| Crystal | Symmetry | Functional | Result |
|---|---|---|---|
| Hf4BN3 | Pm-3m, No. 221 | r²SCAN | electric field gradient Vzz at B 0.00 ×10²¹ V/m²; electric field gradient Vzz at N 0.79 ×10²¹ V/m²; N quadrupolar asymmetry parameter ηQ 0.00; absolute value of eQV_zz/h at the nitrogen nucleus 0.391 MHz; highest N NQR frequency 0.293 MHz |
| ZrGa3 | I4/mmm, No. 139 | r²SCAN | electric field gradient Vzz at Zr -1.27 ×10²¹ V/m²; Zr quadrupolar asymmetry parameter ηQ 0.00; absolute value of eQV_zz/h at the zirconium nucleus 5.41 MHz; highest Zr NQR frequency 1.62 MHz |
| sodium trihydrogen selenite | P21/c, No. 14 | r²SCAN | electric field gradient Vzz at Na -1.39 ×10²¹ V/m²; Na quadrupolar asymmetry parameter ηQ 0.92; absolute value of eQV_zz/h at the sodium nucleus 3.51 MHz; highest Na NQR frequency 1.99 MHz; electric field gradient Vzz at Se -37.0 ×10²¹ V/m²; Se quadrupolar asymmetry parameter ηQ 0.28 |
| CaAuInAl | Amm2, No. 38 | r²SCAN | electric field gradient Vzz at In -4.03 ×10²¹ V/m²; In quadrupolar asymmetry parameter ηQ 0.81; absolute value of eQV_zz/h at the indium nucleus 75.3 MHz; highest In NQR frequency 11.9 MHz; electric field gradient Vzz at Al 1.77 ×10²¹ V/m²; Al quadrupolar asymmetry parameter ηQ 0.49 |
| Ni9InGe2 | P4/mmm, No. 123 | r²SCAN | electric field gradient Vzz at In 1.75 ×10²¹ V/m²; In quadrupolar asymmetry parameter ηQ 0.00; absolute value of eQV_zz/h at the indium nucleus 32.7 MHz; highest In NQR frequency 5.45 MHz; electric field gradient Vzz at Ge -0.64 ×10²¹ V/m²; Ge quadrupolar asymmetry parameter ηQ 0.00 |
| ordered Cs0.5Li0.5NH2SO3 | P-1, No. 2 | r²SCAN | electric field gradient Vzz at Cs -2.79 ×10²¹ V/m²; Cs quadrupolar asymmetry parameter ηQ 0.74; absolute value of eQV_zz/h at the cesium nucleus 0.232 MHz; highest Cs NQR frequency 0.047 MHz; electric field gradient Vzz at Li 0.055 ×10²¹ V/m²; Li quadrupolar asymmetry parameter ηQ 0.15 |
| Sc2Ti2CSb2 | I4/mmm | r²SCAN | electric field gradient Vzz at Sc -4.70 ×10²¹ V/m²; Sc quadrupolar asymmetry parameter ηQ 0.01; absolute value of eQV_zz/h at the scandium nucleus 25.0 MHz; highest Sc NQR frequency 5.35 MHz; electric field gradient Vzz at Ti -11.8 ×10²¹ V/m²; Ti quadrupolar asymmetry parameter ηQ 0.17 |
| PrB6 | Pm-3m | r²SCAN | electric field gradient Vzz at Pr 0.00 ×10²¹ V/m²; electric field gradient Vzz at B -1.07 ×10²¹ V/m²; B quadrupolar asymmetry parameter ηQ 0.00; absolute value of eQV_zz/h at the boron nucleus 1.05 MHz; highest B NQR frequency 0.525 MHz |
| K2EuWO4(PO4) | Ibca, No. 73 | r²SCAN | electric field gradient Vzz at K -2.83 ×10²¹ V/m²; K quadrupolar asymmetry parameter ηQ 0.47; absolute value of eQV_zz/h at the potassium nucleus 4.13 MHz; highest K NQR frequency 2.14 MHz; electric field gradient Vzz at W 7.53 ×10²¹ V/m²; W quadrupolar asymmetry parameter ηQ 0.89 |
| Zr8O2N | P-3m1, No. 164 | r²SCAN | electric field gradient Vzz at O 3.98 ×10²¹ V/m²; O quadrupolar asymmetry parameter ηQ 0.00; absolute value of eQV_zz/h at the oxygen nucleus 2.47 MHz; highest O NQR frequency 0.740 MHz; electric field gradient Vzz at N -0.90 ×10²¹ V/m²; N quadrupolar asymmetry parameter ηQ 0.00 |
| Ca2TiO(PO4)2 | Cc, No. 9 | r²SCAN | electric field gradient Vzz at Ti -8.40 ×10²¹ V/m²; Ti quadrupolar asymmetry parameter ηQ 0.34; absolute value of eQV_zz/h at the titanium nucleus 50.2 MHz; highest Ti NQR frequency 10.6 MHz |
| calcite-type chromium borate | - | r2SCAN+U | electric field gradient Vzz at Cr -1.10 ×10²¹ V/m²; Cr quadrupolar asymmetry parameter ηQ 0.00; absolute value of eQV_zz/h at the chromium nucleus 3.98 MHz; highest Cr NQR frequency 1.99 MHz; electric field gradient Vzz at B 2.81 ×10²¹ V/m²; B quadrupolar asymmetry parameter ηQ 0.00 |